1. Al at the Σ5 (210)[001] symmetric tilt grain boundary in fcc Rh, substituting for Rh, 3.1 solute atoms per nm²: r2SCAN meta-GGA min. Al-Rh interatomic distance, d_min 2.35 Å, Bader charge of the Al solute 2.07 e, solute-induced expansion normal to the boundary (relative to the clean boundary) -0.06 Å